DFT results

Compound & Symmetry & System & Method & Remark & Result \\
\hline
TiGe & #194 & - & DFT-PBEsol & - & N(E) within ~0.2 eV of E$_F$ 0.270 states/eV per atom; mean Fermi velocity ⟨v$_F$⟩ 3.166 10⁵ m/s \\
Sr2RhO4 & I4/mmm & at 5 GPa & DFT-PBEsol & - & N(E) within ~0.2 eV of E$_F$ 0.471 states/eV per atom; spin polarisation in the vicinity of the Fermi level -25.81 %; largest local spin magnetic moment μ$_{spin}$ 0.563 μB \\
FeB4 & Pnnm & +3% biaxial strain in the (010) plane, other dimensions held & DFT-PBEsol & - & N(E) within ~0.2 eV of E$_F$ 0.327 states/eV per atom; strain energy per atom 23.04 meV per atom; mean in-plane stress σ$_∥$ (positive = tensile) 16.50 GPa \\
TiMoC$_2$ & #166 & - & DFT-PBEsol & - & N(E) within ~0.2 eV of E$_F$ 0.325 states/eV per atom; mean Fermi velocity ⟨v$_F$⟩ 5.374 10⁵ m/s \\
ordered InP$_{0.2}$Sb$_{0.8}$ & #160 & under +6.75% shear between [0001] and [1-100] & DFT-PBE & doubtful & N(E) within ~0.2 eV of E$_F$ 0.049 states/eV per atom \\
Ti3V2N5 & R-3m & +2% uniaxial strain along [0001] & DFT-PBEsol & doubtful & N(E) within ~0.2 eV of E$_F$ 0.503 states/eV per atom; strain energy per atom 4.511 meV per atom \\
Zr$_3$Bi & #194 & - & DFT-PBEsol & - & N(E) within ~0.2 eV of E$_F$ 1.202 states/eV per atom \\
Sn2Se3Te & P3m1 & - & optB88-vdW & - & N(E) within ~0.2 eV of E$_F$ 0.512 states/eV per atom \\
Co$_3$PtNi$_3$ & #160 & -1% uniaxial deformation along [0001] & DFT-PBEsol & - & N(E) within ~0.2 eV of E$_F$ 1.263 states/eV per atom; spin polarisation in the vicinity of the Fermi level -72.84 %; largest local spin magnetic moment μ$_{spin}$ 1.687 μB; strain energy per atom 1.371 meV per atom; axial stress under uniaxial loading (tensile positive) -3.725 GPa \\
Sr2TiNbO6 & P4/mmm & - & r²SCAN+rVV10 & - & N(E) within ~0.2 eV of E$_F$ 0.198 states/eV per atom \\
NaBa3N & P63/mmc & +1.5% shear strain between [0001] and [1-100] & DFT-r2SCAN & - & N(E) within ~0.2 eV of E$_F$ 0.673 states/eV per atom; strain energy per atom 0.018 meV per atom; τ 0.018 GPa \\
TiCu & #166 & with the lattice vectors of TiAl & DFT-PBEsol & - & N(E) within ~0.2 eV of E$_F$ 1.555 states/eV per atom \\
V$_3$Mn$_3$Sn$_2$ & #187 & - & WC & - & N(E) within ~0.2 eV of E$_F$ 0.903 states/eV per atom; spin polarisation in the vicinity of the Fermi level 14.88 %; largest local spin magnetic moment μ$_{spin}$ 1.451 μB \\
RuNi$_3$Ge$_2$Si$_2$ & #6 & -3% (001) biaxial strain, out-of-plane dimension fixed & DFT-PBEsol & - & N(E) within ~0.2 eV of E$_F$ 0.223 states/eV per atom; strain energy per atom 33.37 meV per atom; mean in-plane stress σ$_∥$ (positive = tensile) -14.80 GPa \\
CdSnN$_2$ & #156 & at p = 3 GPa & DFT-PBE & - & N(E) within ~0.2 eV of E$_F$ 0.178 states/eV per atom; mean Fermi velocity ⟨v$_F$⟩ 1.778 10⁵ m/s \\
CuF & #225 & - & LDA (VWN) & - & N(E) within ~0.2 eV of E$_F$ 1.064 states/eV per atom; mean Fermi velocity ⟨v$_F$⟩ 1.579 10⁵ m/s \\